Task: estimate the DFT-PBEsol result for a (001)-oriented surface of AuV2 (#12) (film thickness 5.9 Å).
Answer: work function φ 4.8 eV

Task: estimate the PET-OMat-S (machine-learned potential) result for neutral Pt on the Ru site in Pt6RhRu (#123) (32-site supercell, all Δμ = 0 relative to the elemental phases).
Answer: formation energy -0.3 eV

Task: estimate the hybrid DFT (HSE06) result for a (001)-oriented surface of CoInNiSb (#4) (film thickness 15.3 Å).
Answer: average DOS within approximately ±0.2 eV of the Fermi level 0.298 states/eV per atom

Q: What does CHGNet 0.3.0+D3(BJ) (machine-learned potential) give for RbFeO6I (P312)?
A: The single-crystal elastic constant C44 is 12.69 GPa, the Poisson's ratio ν_H in the Hill approximation is 0.400, the polycrystalline longitudinal elastic wave velocity v_l is 3.687 km s⁻¹, the isotropic aggregate V_S is 1.506 km s⁻¹ and the Debye temperature from elastic constants is 202.1 K.